First-principles data

crystal & symmetry & theory & result \\
\hline
C30H24N4 & P-1 & r2SCAN+rVV10 & hole effective mass along a 10 m0 \\
RhCs2F6 & I4/mmm & r²SCAN & in-plane (ab) hole effective mass 38 m0; hole eff. mass (c direction) 48 m0 \\